Computed values

When Mg5Cu (P-62m) is calculated with r²SCAN, the volume per atom is 19.7 Å³/atom.